formula; space group; system; theory; remark; ΔHf [eV/atom]; experimental value
orthorhombic Au3Ge; Imm2, #44; -; PET-OMat-S (machine-learned potential); -; 0.03; -
rhombohedral LaCo12B6; R-3m, #166; -; SCAN+rVV10; doubtful: it includes the strain energy of another functional's geometry; -0.28; -
monoclinic Cu4Rh2NiAl7; C2/m, #12; -; PBEsol; -; -0.54; -
YBiTe; P4/nmm; -; HSE06; doubtful: it includes the strain energy of another functional's geometry; -1.20; -
rhombohedral ordered In0.25Ga0.75S; R3m, #160; -; r2SCAN+D3(BJ); -; -0.77; -
tetragonal CdTaNi2; P4/mmm, #123; -; HSE06; -; -0.14; -
tetragonal NiAuCuIn; P4_222, #93; -; LDA; doubtful: it includes the strain energy of another functional's geometry; -0.09; -
rhombohedral ordered Mg0.5Zn0.5SnO3; R3, #146; -; r2SCAN; -; -2.07; -
CrB-type tantalum monoboride; -; -; AM05; doubtful: it includes the strain energy of another functional's geometry; -0.89; -
cubic LaO2; Fm-3m, #225; -; RPA@r2SCAN; doubtful: a missing or small moment may come from starting with too little spin, or none; -2.76; -
orthorhombic Fe5Ni4Si3; Imm2, #44; -; optPBE-vdW; doubtful: it includes the strain energy of another functional's geometry; -0.24; -
orthorhombic MgAg2SnTe4; Aem2, #39; -; SCAN; doubtful: it includes the strain energy of another functional's geometry; -0.32; -
YGaAl2N4; C2/m; -; LDA; doubtful: it includes the strain energy of another functional's geometry; -1.26; -
cubic ordered CaTe0.75S0.25; Pm-3m, #221; -; r2SCAN; -; -1.97; -
tetragonal Mg2SnS4; I-42m, #121; -; BLYP+D3(BJ); -; -1.24; -
rhombohedral Pd2Se3; R-3m, #166; -; r2SCAN; doubtful: it includes the strain energy of another functional's geometry; -0.27; -
TiS; P63/mmc; -; LAK; -; -1.46; formation enthalpy -63.4 kcal/mol, or -1.37 eV/atom (298 K)
monoclinic Ag2ZnSiSTe3; Cm, #8; -; PET-MAD-S 1.6 (machine-learned potential); -; -0.29; -
trigonal ordered Ba0.5Sr0.5RuO3; P3m1, #156; -; PBEsol; -; -1.89; -
orthorhombic ordered V2Al0.5Ga0.5; Cmmm, #65; -; LAK; -; -0.23; -
triclinic LaCoInGaBi; P-1, #2; P-1 configuration; r2SCAN; -; -0.33; -
trigonal Fe2Al2Si; P-3m1, #164; -; r2SCAN; -; -0.11; -
trigonal NbTi2S2Se4; P3m1, #156; -; r2SCAN+D3(BJ); -; -1.18; -
HfSeHBr; R3m; -; r2SCAN+D3(BJ); -; -1.36; -
rhombohedral InAl3BSb5; R3m, #160; -; HSE06; doubtful: it includes the strain energy of another functional's geometry; 0.00; -
Ti5Rh; C2/m; -; r2SCAN; -; -0.30; -
orthorhombic NbPt6Zn; Cmmm, #65; -; r2SCAN; -; -0.59; -
orthorhombic tin monoxide (SnO); Pmn2_1, #31; -; optB88-vdW; doubtful: it relaxed to a cell whose proportions differ from the given one's by over 8%; -1.38; SnO (P4/nmm): formation enthalpy -280.7 kJ/mol (298 K)
monoclinic Ba2GaSe4; P2_1/c, #14; -; r2SCAN; -; -1.69; -
tetragonal Mg2La2Sb2N; I4/mmm, #139; -; HSE06; -; -1.13; -
tetragonal TiNi4Cu5; P4/mmm, #123; -; mBEEF; doubtful: it includes the strain energy of another functional's geometry; 0.06; -
cubic TiNbZn4; F-43m, #216; -; PET-MAD-S 1.6 (machine-learned potential); -; -0.23; -